First-principles data

Hf3TaSe7Te (P3m1), neutral Ta interstitial, 36-atom cell
functional: r2SCAN
D(E) averaged from about 0.4 eV below to about 0.4 eV above E_F: 0.392 states/eV per atom

vanadium niobium oxide (VNbO4) (I41md)
functional: LAK
remark: doubtful: it includes the strain energy of another functional's geometry
formation energy: -2.82 eV per atom

graphite (carbon) (P63/mmc), neutral H interstitial, 36-atom host supercell
functional: rVV10
remark: doubtful: the moment doesn't fit the electron count, so bands are partly filled on this k-mesh
total spin moment m_s of the cell: 0.733 μB
largest local spin magnetic moment μ_spin: 0.055 μB

Zn3CdS4 (P-43m)
functional: PBEsol
compression modulus: 75 GPa

L12 LaPb3 (111) (Pm-3m), 11.5 Å thin film
functional: WC
remark: doubtful: it includes the strain energy of another functional's geometry
surface formation energy: 0.60 J/m^2

D022 NbGa3 (100), 7.5 Å thin film
functional: MACE-MPA-0 (machine-learned potential)
surface formation energy: 1.47 J/m^2

gallium aluminum antimonide (GaAlSb2) (P-4m2), (100) surface plane, 15.2 Å thin film
functional: PBE+D3
ionization potential (IP): 4.62 eV

Zn6SeSTe4 (C222)
functional: PET-OMAD-S (machine-learned potential)
formation energy: -0.49 eV per atom

ε-Ag3Sn (Pmmn), (001) surface, 5.3 Å film
functional: PBE
D(E) averaged from about 0.2 eV below to about 0.2 eV above E_F: 0.393 states/eV per atom

Ti3WCN (Imm2), Mo substituting for W, 20% Mo
functional: r2SCAN
D(E) averaged from about 0.4 eV below to about 0.4 eV above E_F: 0.467 states/eV per atom

AlSb (F-43m), (110) surface, 17.4 Å film
functional: HSE06@PBE
calculated direct gap E_g,dir: 1.816 eV
experimental value: bulk AlSb (zincblende, F-43m): smallest direct gap 2.3 eV (0 K, at zone centre)

Heusler TiFe2Sn (Fm-3m)
functional: PBEsol
formation energy: -0.35 eV per atom